Formula, Symmetry, Case, Functional, Result
orthorhombic W2TeO9, "Cmmm, #65", -2.4% uniaxial strain along [100], PBE, mean atomic volume 14.9 Å3/atom
In3MnNi2O9, Cmcm, -, r²SCAN, largest local spin magnetic moment μ_spin 2.330 μB